substrate-free HfO2 film with a thickness of 6 cation layers, cut parallel to the (100) plane of the polar Pca21 crystal, polar axis c, 1×2 cell, bare, 2 Dy for Hf and 1 O vacancy per 51 Å² cell, dopants in the middle layers / r2SCAN+rVV10 (remark: not checked against measurements; the doped film is only metastable) / ECN_av(Dy) 5.9 / average Dy bond length 2.226 Å / average q_Bader(Dy) 2.08 e / Dy–Dy nearest-neighbour separation 3.67 Å / d_min(Dy–V_O) 2.11 Å / average bond vector change in regions remote from the dopants 0.12 Å